Cd3SSe2 (space group Cm, monoclinic); DFT (r2SCAN); theoretical band-gap energy: 1.16 eV
HfSi8Ti7 (space group Pm, monoclinic); DFT-PBEsol; E_form: -0.84 eV/atom
IrSn4 (space group Ccce); DFT-PBEsol; density of states within about 0.2 eV of the Fermi energy: 0.389 states/eV per atom
HfSe4Si (space group P-4m2, tetragonal); DFT-PBE; theoretical band-gap energy: 0.00 eV
Nb3O9Pb2Sn (space group P-3m1, trigonal); DFT (r2SCAN); E_form: -2.12 eV/atom
C2Ge2HfSi3 (space group Cm, monoclinic); DFT-PBEsol; E_form: -0.01 eV/atom
NbO6Pb2Sn (space group P4/mmm, tetragonal); DFT (r2SCAN); atomic volume: 13.6 Å³/atom
MgCdCu2O4 (space group Pm), Pm order with 46% unlike pairs; DFT-PBEsol; net magnetization: 0.16 Bohr magnetons per atom